formula & space group & method & width of hyperbolic range [eV] & mean interband ε2 from 800 to 2500 nm \\
\hline
trigonal In1 La2 Pt4 Sn1 & P$\bar{3}$m1 & DFT (r2SCAN) & 0.00 & 31 \\
orthorhombic Al1 Fe1 Zr1 & Imma & DFT (r2SCAN) & 0.00 & 38 \\
YSc5Cu6 & Immm & DFT (r2SCAN) & 0.00 & 27 \\
orthorhombic Ga1 Ir4 Sc3 & Pmmm & DFT (r2SCAN) & 0.00 & 57 \\
Ba2Ir3PtSn4 & P-4m2 & DFT (r2SCAN) & 0.00 & 36 \\
trigonal Ba1 Ge2 Li1 Pd2 & P$\bar{3}$m1 & DFT (r2SCAN) & 0.07 & 19 \\
tetragonal Al1 Ga3 Pt4 Y2 & P$\bar{4}$m2 & DFT (r2SCAN) & 0.00 & 46 \\
monoclinic Ag2 Au1 Sr2 & C2/m & DFT (r2SCAN) & 0.00 & 30 \\
tetragonal Hf1 N1 Ti1 Zr2 & P4/mmm & DFT (r2SCAN) & 0.00 & 40 \\
Rh2SnBi & P-6m2 & DFT (r2SCAN) & 0.00 & 21 \\
orthorhombic Al1 Au1 Sr1 Zn2 & Imm2 & DFT (r2SCAN) & 0.00 & 30 \\
orthorhombic Co1 Nb1 Ta1 & Fmmm & DFT (r2SCAN) & 0.00 & 60 \\